DFT results

Crystal	Space group	Theory	Bulk modulus [GPa]
tetragonal Au4Al3	I4/mmm	GGA-PBEsol	136
monoclinic K2YSbTe4	P2/m	GGA-PBEsol	29
monoclinic Cs4Rb2OTe2	C2/m	GGA-PBEsol	15
trigonal W2MoSiC4	P3m1	HSE	254